Calculated properties

r2SCAN+rVV10 predicts that the reaction O-H* + Ta(NMe2)5 → O-Ta(NMe2)4* + HNMe2 (first ligand exchange) on a-Ta2O5 with 4.7 OH/nm² (1.27 nm² supercell) (remark: one patch of a glass that a learned potential made) has a length of the new Ta-O bond in the product of 2.05 Å. B2GP-PLYP-D3(BJ)//ωB97X-D3(BJ) gives the gas-phase dissociative ionization e⁻ + SnH2Br2 → SnHBr2⁺ + H + 2 e⁻ (remark: not checked against measurements) a thermochemical threshold energy at 0 K of 10.81 eV. r2SCAN+rVV10 gives SF6 adsorbed on hydroxylated monoclinic HfO2(-111), with 2.3 terminal OH, 2.3 bridging OH and 2.3 H2O per nm² (coverage 0.76 per nm², intact) a deformation energy of the surface of 0.01 eV, a deformation energy of the adsorbate of 0.01 eV, an interaction energy of the deformed adsorbate and surface of -0.40 eV and a nonlocal dispersion term of the adsorption energy of -0.29 eV. PBE0-D3(BJ) predicts that gaseous TaF5(NCMe) (NCMe: acetonitrile) has a shortest Ta-F distance (centre to ligand) of 1.843 Å, a longest Ta-F distance (centre to ligand) of 1.879 Å, a Ta-N distance (centre to ligand) of 2.298 Å, an intrinsic atomic orbital charge on the central Ta of 2.19 e and a Bader charge on the central Ta of 3.28 e.